Computed values

[r2SCAN] LaPtGa₂Al (space group Imm2), (001) surface plane, La termination above Ga and, on the other side, Pt termination above GaAl: mean surface energy γ = 1.49 J/m², mean direction-averaged surface stress (tensile positive) = 0.5 N/m
[r2SCAN] SrMo₆Se₄S₄ (space group P1), (100) surface plane, Se termination above Mo and, on the other side, Sr termination above S: mean surface energy γ = 0.58 J/m², mean direction-averaged surface stress (tensile positive) = -0.8 N/m
[r2SCAN] ScZrIn (space group P6₃/mmc), (0001) surface plane, ScIn termination above Zr and, on the other side, Zr termination above ScIn: mean surface energy γ = 1.57 J/m², mean direction-averaged surface stress (tensile positive) = 0.5 N/m
[r2SCAN] Y4Pd3Ge (space group Pmm2), (011) surface, ending in Y over Pd, Pd, Y, Y and Ge and, on the other side, ending in Y over Pd and Ge: mean surface energy γ = 1.47 J/m², mean direction-averaged surface stress (tensile positive) = 0.9 N/m